We ran DFT (r2SCAN) on TiLuNa$_{3}$O$_{5}$ in C2/m, no. 12 and found that its r2SCAN electronic dielectric constant is 3.72.

We ran DFT (r2SCAN) on Cu2WSe4 in I-42m and found that its r2SCAN electronic dielectric constant is 6.60.

We ran DFT (r2SCAN) on brannerite-type ZnV2O6 in C2/m and found that its r2SCAN electronic dielectric constant is 5.63.

When strontium thiocyanate in C2/c, no. 15 is calculated with DFT (r2SCAN), the r2SCAN electronic dielectric constant is 3.24.

We ran DFT (r2SCAN) on GaZnLuO$_{4}$ in P2/m, no. 10 and found that its r2SCAN electronic dielectric constant is 3.91.

When CaSnN2 in R-3m is calculated with DFT (r2SCAN), the r2SCAN electronic dielectric constant is 6.60.

We ran DFT (r2SCAN) on rubidium dichloroiodide in P2$_{1}$/c, no. 14 and found that its r2SCAN electronic dielectric constant is 3.27.

We ran DFT (r2SCAN) on GaYGeO$_{5}$ in Pbam, no. 55 and found that its r2SCAN electronic dielectric constant is 3.88.

We ran DFT (r2SCAN) on tungsten thiotetrabromide in I4, no. 79 and found that its r2SCAN electronic dielectric constant is 4.49.

When Tl4BSe3Cl in R3m is calculated with DFT (r2SCAN), the r2SCAN electronic dielectric constant is 6.66.

When CdCa$_{2}$P$_{2}$ in Cmc2$_{1}$, no. 36 is calculated with DFT (r2SCAN), the r2SCAN electronic dielectric constant is 8.32.

We ran DFT (r2SCAN) on Tl3(TeO3)F in R3 and found that its r2SCAN electronic dielectric constant is 4.89.

We ran DFT (r2SCAN) on cubic perovskite caesium calcium bromide in Pm-3m, no. 221 and found that its r2SCAN electronic dielectric constant is 2.91.

When Tl8B2Se6BrCl in R3m is calculated with DFT (r2SCAN), the r2SCAN electronic dielectric constant is 6.67.

We ran DFT (r2SCAN) on GaAl4As5 in Imm2 and found that its r2SCAN electronic dielectric constant is 8.74.

When TiSrSiO$_{5}$ in C2/c, no. 15 is calculated with DFT (r2SCAN), the r2SCAN electronic dielectric constant is 4.13.

We ran DFT (r2SCAN) on SrBeF4 in Pna21 and found that its r2SCAN electronic dielectric constant is 2.11.

When ZrKCsF$_{6}$ in F-43m, no. 216 is calculated with DFT (r2SCAN), the r2SCAN electronic dielectric constant is 1.93.

We ran DFT (r2SCAN) on Cs2MgI4 in I4/mmm and found that its r2SCAN electronic dielectric constant is 3.25.

As measured, Mg2Si (Fm-3m) has an electronic permittivity of 13.3. When antifluorite magnesium silicide is calculated with DFT (r2SCAN), the r2SCAN electronic dielectric constant is 12.73.

We ran DFT (r2SCAN) on Ag$_{5}$PS$_{4}$Cl$_{2}$ in Amm2, no. 38 and found that its r2SCAN electronic dielectric constant is 5.84.

We ran DFT (r2SCAN) on KH2F3 in Immm and found that its r2SCAN electronic dielectric constant is 1.65.

We ran DFT (r2SCAN) on Si$_{2}$B$_{3}$O$_{4}$N$_{3}$ in P1, no. 1 and found that its r2SCAN electronic dielectric constant is 2.83.

We ran DFT (r2SCAN) on Y$_{2}$SrTe$_{4}$ in P2/m, no. 10 and found that its r2SCAN electronic dielectric constant is 6.76.